Relaxed structures from a DFT study of Au on Ge's site at the Lomer edge dislocation in Ge (Fd-3m)

They can include metastable forms and reference structures, such as a clean host or a free molecule. Learned potentials proposed many of the starting structures, and made any amorphous part.

The defect in the dipole's cell (AuGe559, net moment 0.6 μB), relaxed in r2SCAN:
560
Lattice="19.962 -20.1924 -2.0262 19.9653 20.1924 1.9898 0 0 16.0607" pbc="T T T"
Ge 30.613 -4.799 -0.164
Ge 26.41 -4.94 -0.055
Ge 34.811 -4.943 -0.054
Ge 27.788 -0.556 -0.081
Ge 33.443 -0.551 -0.073
Ge 20.052 -18.034 -0.019
Ge 22.154 -16.592 -0.022
Ge 18.181 -16.538 -0.014
Ge 20.499 -12.268 -0.021
Ge 24.503 -12.273 -0.025
Ge 16.596 -12.21 -0.017
Ge 12.661 -12.088 -0.014
Ge 10.645 -10.767 -0.009
Ge 14.668 -10.767 -0.015
Ge 18.568 -10.791 -0.019
Ge 22.505 -10.815 -0.025
Ge 26.567 -10.85 -0.027
Ge 8.643 -6.776 -0.007
Ge 12.639 -6.776 -0.012
Ge 16.519 -6.609 -0.017
Ge 20.399 -6.485 -0.024
Ge 24.439 -6.438 -0.032
Ge 28.568 -6.31 -0.031
Ge 32.654 -6.312 -0.025
Ge 10.642 -5.48 -0.009
Ge 6.777 -5.269 -0.006
Ge 14.508 -5.268 -0.012
Ge 18.358 -5.054 -0.02
Ge 22.34 -5.025 -0.029
Ge 9.395 -1.314 -0.009
Ge 11.887 -1.315 -0.008
Ge 5.638 -0.823 -0.003
Ge 15.644 -0.822 -0.016
Ge 1.61 -0.743 0
Ge 19.677 -0.743 -0.021
Ge 23.722 -0.684 -0.03
Ge 37.499 -0.68 -0.038
Ge 30.615 -3.238 1.889
Ge 28.245 -1.951 1.941
Ge 32.979 -1.95 1.944
Ge 19.678 -19.444 1.988
Ge 22.338 -15.159 1.986
Ge 18.367 -15.126 1.993
Ge 20.402 -13.692 1.988
Ge 24.425 -13.739 1.983
Ge 16.524 -13.581 1.991
Ge 10.642 -9.43 1.998
Ge 14.665 -9.426 1.992
Ge 18.568 -9.396 1.988
Ge 22.509 -9.361 1.981
Ge 26.569 -9.349 1.982
Ge 30.609 -9.334 1.978
Ge 8.627 -8.108 2.001
Ge 12.66 -8.107 1.996
Ge 16.594 -7.98 1.992
Ge 20.496 -7.913 1.984
Ge 24.508 -7.91 1.975
Ge 28.577 -7.833 1.972
Ge 10.641 -4.178 1.998
Ge 6.866 -3.907 2.001
Ge 14.416 -3.907 1.995
Ge 18.168 -3.637 1.986
Ge 22.159 -3.591 1.978
Ge 26.282 -3.489 1.964
Ge 34.941 -3.491 1.964
Ge 8.868 -2.603 1.998
Ge 12.414 -2.604 2
Ge 5.188 -2.22 2.004
Ge 16.095 -2.219 1.992
Ge 20.051 -2.151 1.987
Ge 24.082 -2.105 1.977
Ge 37.14 -2.104 1.966
Ge 8.275 1.97 2.002
Ge 13.01 1.97 1.996
Ge 4.109 2.112 2.006
Ge 17.179 2.111 1.992
Ge 21.203 2.154 1.987
Ge 25.141 2.228 1.983
Ge 36.083 2.233 1.978
Ge 28.84 2.597 1.961
Ge 32.387 2.597 1.967
Ge 10.641 3.241 1.998
Ge 6.304 3.496 2.001
Ge 14.982 3.494 1.997
Ge 19.099 3.598 1.994
Ge 23.078 3.65 1.995
Ge 26.837 3.902 1.982
Ge 34.389 3.904 1.975
Ge 30.613 4.172 1.975
Ge 8.622 7.829 1.999
Ge 12.67 7.828 1.998
Ge 16.751 7.917 1.997
Ge 20.755 7.921 1.992
Ge 24.658 7.979 1.985
Ge 28.593 8.103 1.981
Ge 10.645 9.338 1.995
Ge 14.685 9.341 1.998
Ge 18.747 9.373 1.995
Ge 22.686 9.399 1.989
Ge 26.587 9.424 1.986
Ge 24.731 13.582 1.987
Ge 20.854 13.704 1.992
Ge 16.819 13.751 1.994
Ge 22.894 15.135 1.989
Ge 18.915 15.164 1.989
Ge 30.61 -4.773 3.949
Ge 20.046 -18.039 3.997
Ge 22.149 -16.594 3.992
Ge 18.171 -16.547 3.996
Ge 20.501 -12.264 3.994
Ge 24.501 -12.274 3.992
Ge 16.595 -12.21 3.999
Ge 12.66 -12.089 4.002
Ge 10.646 -10.766 4.006
Ge 14.668 -10.767 4
Ge 18.568 -10.79 3.996
Ge 22.507 -10.812 3.99
Ge 26.568 -10.849 3.99
Ge 8.642 -6.776 4.008
Ge 12.639 -6.775 4.003
Ge 16.52 -6.608 3.998
Ge 20.401 -6.485 3.991
Ge 24.437 -6.444 3.985
Ge 28.562 -6.308 3.975
Ge 32.658 -6.309 3.977
Ge 10.641 -5.479 4.006
Ge 6.776 -5.269 4.009
Ge 14.508 -5.268 4.003
Ge 18.36 -5.054 3.995
Ge 22.344 -5.026 3.988
Ge 26.409 -4.946 3.979
Ge 34.811 -4.948 3.977
Ge 9.395 -1.314 4.006
Ge 11.887 -1.315 4.007
Ge 5.634 -0.824 4.012
Ge 15.648 -0.823 3.999
Ge 1.603 -0.746 4.014
Ge 19.684 -0.745 3.994
Ge 23.732 -0.693 3.987
Ge 37.489 -0.692 3.978
Ge 27.839 -0.556 3.97
Ge 33.387 -0.556 3.974
Ge 7.862 0.554 4.009
Ge 13.421 0.554 4.003
Ge 3.758 0.693 4.013
Ge 17.528 0.693 4
Ge 21.577 0.747 3.995
Ge 25.61 0.829 3.986
Ge 35.616 0.831 3.978
Ge 29.366 1.319 3.979
Ge 31.861 1.319 3.982
Ge 10.644 4.776 4.007
Ge 6.437 4.958 4.009
Ge 14.851 4.957 4.005
Ge 18.915 5.031 4.002
Ge 22.888 5.062 3.999
Ge 26.744 5.265 3.987
Ge 34.478 5.268 3.982
Ge 30.612 5.474 3.983
Ge 8.593 6.31 4.006
Ge 12.694 6.309 4.005
Ge 16.825 6.451 4.005
Ge 20.852 6.496 4.003
Ge 24.733 6.609 3.994
Ge 28.614 6.772 3.99
Ge 32.611 6.773 3.984
Ge 14.687 10.841 4.009
Ge 18.746 10.827 4.002
Ge 22.686 10.794 3.996
Ge 26.586 10.765 3.993
Ge 24.659 12.21 3.994
Ge 16.747 12.279 3.999
Ge 20.758 12.275 3.998
Ge 12.679 12.356 4.001
Ge 19.095 16.599 3.998
Ge 23.08 16.552 3.997
Ge 21.202 18.039 3.995
Ge 19.677 -19.445 6.005
Ge 22.334 -15.162 6
Ge 18.367 -15.126 6
Ge 20.401 -13.692 5.998
Ge 24.421 -13.742 5.997
Ge 16.523 -13.581 6.006
Ge 10.642 -9.429 6.013
Ge 14.665 -9.425 6.007
Ge 18.568 -9.395 6.004
Ge 22.509 -9.361 5.997
Ge 26.575 -9.34 5.995
Ge 30.609 -9.332 5.994
Ge 8.627 -8.107 6.016
Ge 12.659 -8.106 6.011
Ge 16.594 -7.979 6.006
Ge 20.497 -7.912 6
Ge 24.508 -7.909 5.996
Ge 28.587 -7.819 5.994
Ge 10.641 -4.178 6.014
Ge 6.866 -3.907 6.016
Ge 14.417 -3.906 6.01
Ge 18.17 -3.637 6.002
Ge 22.161 -3.594 5.997
Ge 26.28 -3.492 5.994
Ge 34.943 -3.494 5.994
Ge 30.613 -3.239 5.994
Ge 8.868 -2.603 6.013
Ge 12.414 -2.604 6.015
Ge 5.187 -2.221 6.019
Ge 16.097 -2.219 6.008
Ge 20.054 -2.152 6.004
Ge 24.082 -2.105 5.999
Ge 37.139 -2.106 5.988
Ge 28.248 -1.96 5.992
Ge 32.976 -1.961 5.995
Ge 8.273 1.97 6.017
Ge 13.011 1.969 6.011
Ge 4.105 2.111 6.02
Ge 17.182 2.11 6.007
Ge 21.207 2.152 6.002
Ge 25.159 2.218 5.997
Ge 36.064 2.22 5.991
Ge 28.839 2.601 5.991
Ge 32.386 2.601 5.996
Ge 10.641 3.239 6.013
Ge 6.301 3.495 6.016
Ge 14.984 3.493 6.012
Ge 19.103 3.596 6.009
Ge 23.087 3.642 6.005
Ge 26.839 3.907 5.998
Ge 34.386 3.908 5.991
Ge 30.613 4.176 5.994
Ge 8.621 7.828 6.015
Ge 12.67 7.827 6.014
Ge 16.751 7.916 6.014
Ge 20.754 7.924 6.007
Ge 24.658 7.98 6.001
Ge 28.594 8.102 5.997
Ge 10.645 9.336 6.012
Ge 14.684 9.341 6.015
Ge 18.746 9.375 6.009
Ge 22.686 9.4 6.004
Ge 26.588 9.424 6.001
Ge 24.73 13.582 6.002
Ge 16.82 13.745 6.009
Ge 20.852 13.703 6.007
Ge 22.891 15.135 6.004
Ge 18.911 15.164 6.005
Ge 20.049 -18.038 8.013
Ge 22.151 -16.594 8.008
Ge 18.179 -16.538 8.006
Ge 20.498 -12.267 8.008
Ge 24.501 -12.274 8.001
Ge 16.595 -12.21 8.014
Ge 12.66 -12.088 8.017
Ge 26.567 -10.85 7.999
Ge 10.645 -10.767 8.021
Ge 14.668 -10.766 8.014
Ge 18.567 -10.79 8.011
Ge 22.505 -10.815 8.005
Ge 8.642 -6.776 8.024
Ge 12.64 -6.775 8.018
Ge 16.52 -6.608 8.013
Ge 20.401 -6.485 8.007
Ge 24.437 -6.444 8.005
Ge 28.563 -6.308 8.012
Ge 32.658 -6.309 8.014
Ge 10.641 -5.479 8.022
Ge 6.776 -5.269 8.024
Ge 14.508 -5.268 8.019
Ge 18.36 -5.054 8.011
Ge 22.344 -5.026 8.008
Ge 26.409 -4.946 8.01
Ge 34.811 -4.949 8.009
Ge 30.611 -4.773 8.04
Ge 9.394 -1.314 8.021
Ge 11.887 -1.315 8.022
Ge 5.634 -0.824 8.027
Ge 15.647 -0.823 8.015
Ge 1.602 -0.746 8.031
Ge 19.684 -0.745 8.011
Ge 23.732 -0.692 8.01
Ge 37.488 -0.693 8
Ge 27.839 -0.556 8.012
Ge 33.386 -0.556 8.017
Ge 7.861 0.553 8.024
Ge 13.42 0.553 8.018
Ge 3.757 0.693 8.028
Ge 17.528 0.693 8.015
Ge 21.577 0.747 8.013
Ge 25.61 0.829 8.01
Ge 35.616 0.83 8.002
Ge 29.365 1.319 8.004
Ge 31.86 1.318 8.008
Ge 10.643 4.775 8.021
Ge 6.436 4.957 8.023
Ge 14.852 4.956 8.018
Ge 18.917 5.029 8.015
Ge 22.888 5.061 8.008
Ge 26.744 5.265 8.006
Ge 34.478 5.267 8.002
Ge 30.611 5.473 8.004
Ge 8.592 6.308 8.021
Ge 12.694 6.306 8.02
Ge 16.828 6.447 8.018
Ge 20.853 6.496 8.013
Ge 24.733 6.609 8.009
Ge 28.614 6.772 8.005
Ge 32.61 6.773 8
Ge 14.681 10.85 8.02
Ge 18.746 10.826 8.018
Ge 22.685 10.794 8.011
Ge 26.586 10.764 8.008
Ge 24.659 12.211 8.009
Ge 16.746 12.28 8.019
Ge 20.756 12.276 8.014
Ge 12.668 12.372 8.021
Ge 19.094 16.596 8.016
Ge 23.079 16.552 8.013
Ge 21.2 18.039 8.012
Ge 19.683 -19.444 10.021
Ge 22.338 -15.158 10.015
Ge 18.367 -15.127 10.018
Ge 20.401 -13.693 10.015
Ge 24.425 -13.739 10.011
Ge 16.523 -13.582 10.022
Ge 10.642 -9.43 10.028
Ge 14.665 -9.426 10.022
Ge 18.567 -9.396 10.019
Ge 22.508 -9.362 10.013
Ge 26.568 -9.351 10.005
Ge 30.608 -9.334 10.01
Ge 8.626 -8.108 10.031
Ge 12.659 -8.107 10.026
Ge 16.593 -7.98 10.021
Ge 20.495 -7.914 10.016
Ge 24.507 -7.912 10.015
Ge 28.574 -7.836 10.014
Ge 10.641 -4.178 10.029
Ge 6.866 -3.907 10.032
Ge 14.416 -3.906 10.025
Ge 18.169 -3.637 10.017
Ge 22.16 -3.591 10.016
Ge 26.282 -3.489 10.023
Ge 34.941 -3.493 10.024
Ge 8.868 -2.603 10.029
Ge 12.414 -2.604 10.03
Ge 5.188 -2.22 10.035
Ge 16.095 -2.219 10.024
Ge 20.052 -2.151 10.021
Ge 24.081 -2.104 10.022
Ge 37.139 -2.106 10.011
Ge 32.98 -1.951 10.047
Ge 28.243 -1.949 10.044
Ge 8.274 1.97 10.032
Ge 13.01 1.969 10.026
Ge 4.107 2.111 10.035
Ge 17.179 2.111 10.022
Ge 21.202 2.155 10.018
Ge 25.141 2.229 10.011
Ge 36.082 2.231 10.004
Ge 28.839 2.597 10.02
Ge 32.386 2.596 10.025
Ge 10.64 3.239 10.028
Ge 6.302 3.495 10.031
Ge 14.982 3.493 10.026
Ge 19.099 3.597 10.023
Ge 23.078 3.65 10.015
Ge 26.838 3.903 10.014
Ge 34.388 3.903 10.008
Ge 30.613 4.172 10.014
Ge 8.62 7.828 10.027
Ge 12.67 7.827 10.026
Ge 16.751 7.915 10.023
Ge 20.755 7.921 10.021
Ge 24.658 7.979 10.016
Ge 28.593 8.102 10.012
Ge 10.645 9.336 10.029
Ge 14.684 9.341 10.025
Ge 18.747 9.373 10.025
Ge 22.686 9.399 10.019
Ge 26.587 9.423 10.016
Ge 24.73 13.582 10.017
Ge 16.821 13.744 10.03
Ge 20.852 13.703 10.023
Ge 22.892 15.135 10.02
Ge 18.911 15.164 10.026
Ge 30.612 -3.236 10.099
Ge 20.052 -18.034 12.027
Ge 22.154 -16.592 12.023
Ge 18.177 -16.541 12.026
Ge 20.499 -12.268 12.024
Ge 24.502 -12.274 12.019
Ge 16.596 -12.21 12.029
Ge 12.661 -12.088 12.032
Ge 10.645 -10.767 12.036
Ge 14.668 -10.767 12.03
Ge 18.568 -10.791 12.026
Ge 22.505 -10.816 12.02
Ge 26.566 -10.85 12.017
Ge 8.642 -6.777 12.038
Ge 12.639 -6.775 12.033
Ge 16.519 -6.609 12.028
Ge 20.398 -6.485 12.022
Ge 24.438 -6.439 12.02
Ge 28.565 -6.312 12.014
Ge 32.653 -6.31 12.021
Ge 10.641 -5.48 12.037
Ge 6.777 -5.269 12.04
Ge 14.507 -5.268 12.034
Ge 18.358 -5.054 12.027
Ge 22.34 -5.027 12.025
Ge 26.408 -4.941 12.042
Ge 34.81 -4.941 12.043
Ge 9.395 -1.314 12.037
Ge 11.887 -1.315 12.038
Ge 5.637 -0.823 12.043
Ge 15.644 -0.822 12.03
Ge 1.609 -0.744 12.046
Ge 19.676 -0.742 12.026
Ge 23.722 -0.68 12.026
Ge 37.499 -0.685 12.018
Ge 7.864 0.554 12.04
Ge 13.418 0.554 12.033
Ge 3.762 0.694 12.043
Ge 17.523 0.694 12.03
Ge 21.568 0.748 12.026
Ge 25.597 0.846 12.013
Ge 35.631 0.845 12.005
Ge 29.361 1.29 12.021
Ge 31.864 1.289 12.024
Ge 10.644 4.776 12.035
Ge 6.437 4.958 12.038
Ge 14.851 4.956 12.033
Ge 18.914 5.031 12.03
Ge 22.887 5.06 12.026
Ge 26.743 5.263 12.021
Ge 34.479 5.265 12.016
Ge 30.612 5.477 12.018
Ge 8.593 6.31 12.036
Ge 12.694 6.308 12.035
Ge 16.825 6.45 12.032
Ge 20.852 6.495 12.03
Ge 24.732 6.607 12.024
Ge 28.612 6.771 12.021
Ge 32.612 6.773 12.015
Ge 14.686 10.841 12.033
Ge 18.747 10.825 12.033
Ge 22.685 10.793 12.026
Ge 26.585 10.763 12.023
Ge 24.659 12.21 12.024
Ge 16.746 12.278 12.039
Ge 20.757 12.275 12.03
Ge 12.677 12.359 12.044
Ge 19.096 16.598 12.035
Ge 23.081 16.552 12.029
Ge 21.202 18.039 12.029
Ge 30.604 -4.8 12.147
Ge 27.783 -0.551 12.06
Ge 33.44 -0.552 12.067
Ge 19.687 -19.442 14.035
Ge 22.339 -15.158 14.031
Ge 18.368 -15.128 14.035
Ge 20.402 -13.694 14.032
Ge 24.425 -13.739 14.028
Ge 16.524 -13.582 14.037
Ge 10.642 -9.43 14.043
Ge 14.665 -9.426 14.037
Ge 18.567 -9.396 14.034
Ge 22.507 -9.363 14.027
Ge 26.569 -9.35 14.025
Ge 30.609 -9.328 14.024
Ge 8.627 -8.108 14.047
Ge 12.659 -8.107 14.042
Ge 16.594 -7.98 14.037
Ge 20.495 -7.914 14.03
Ge 24.506 -7.912 14.025
Ge 28.57 -7.831 14.023
Ge 10.641 -4.178 14.044
Ge 6.869 -3.907 14.047
Ge 14.413 -3.907 14.04
Ge 18.16 -3.636 14.032
Ge 22.141 -3.586 14.027
Ge 26.274 -3.43 14.022
Ge 34.949 -3.431 14.026
Au 30.616 -3.094 14.022
Ge 8.87 -2.603 14.044
Ge 12.413 -2.604 14.045
Ge 16.09 -2.218 14.038
Ge 20.039 -2.151 14.034
Ge 24.061 -2.109 14.028
Ge 37.16 -2.11 14.021
Ge 28.294 -1.99 14.017
Ge 32.932 -1.986 14.029
Ge 8.275 1.971 14.047
Ge 13.01 1.97 14.041
Ge 17.178 2.112 14.037
Ge 21.201 2.156 14.033
Ge 25.142 2.225 14.03
Ge 36.082 2.228 14.02
Ge 28.844 2.596 14.022
Ge 32.382 2.596 14.026
Ge 10.641 3.24 14.044
Ge 6.304 3.496 14.046
Ge 14.981 3.494 14.041
Ge 19.098 3.598 14.039
Ge 23.081 3.647 14.036
Ge 26.839 3.898 14.028
Ge 34.387 3.9 14.022
Ge 30.613 4.175 14.025
Ge 8.621 7.829 14.043
Ge 12.669 7.827 14.042
Ge 16.751 7.916 14.04
Ge 20.755 7.921 14.037
Ge 24.657 7.979 14.031
Ge 28.592 8.102 14.027
Ge 10.645 9.337 14.046
Ge 14.685 9.341 14.042
Ge 18.747 9.373 14.041
Ge 22.686 9.399 14.034
Ge 26.586 9.423 14.031
Ge 24.731 13.581 14.032
Ge 16.818 13.75 14.045
Ge 20.854 13.703 14.038
Ge 22.894 15.135 14.036
Ge 18.914 15.164 14.043
Ge 5.193 -2.22 14.05
Ge 4.109 2.113 14.05
Ge 13.418 0.555 16.049
Ge 17.523 0.694 16.045
Ge 21.571 0.748 16.042
Ge 25.597 0.842 16.044
Ge 35.63 0.848 16.037
Ge 29.363 1.288 16.025
Ge 31.867 1.29 16.028
Ge 14.851 4.957 16.049
Ge 18.913 5.032 16.046
Ge 22.887 5.061 16.042
Ge 26.743 5.263 16.033
Ge 34.479 5.266 16.028
Ge 30.612 5.477 16.031
Ge 16.825 6.451 16.049
Ge 20.852 6.495 16.047
Ge 24.733 6.607 16.039
Ge 28.612 6.771 16.036
Ge 32.612 6.773 16.03
Ge 18.747 10.825 16.048
Ge 22.686 10.794 16.042
Ge 26.585 10.764 16.038
Ge 24.659 12.21 16.04
Ge 16.748 12.277 16.05
Ge 20.757 12.275 16.045
Ge 19.113 16.604 16.047
Ge 23.089 16.553 16.043
Ge 21.215 18.04 16.043
Ge 7.864 0.555 16.055
Ge 3.763 0.695 16.059
Ge 10.644 4.777 16.051
Ge 6.438 4.958 16.054
Ge 8.593 6.31 16.052
Ge 12.694 6.309 16.05
Ge 14.686 10.841 16.05
Ge 12.684 12.361 16.053
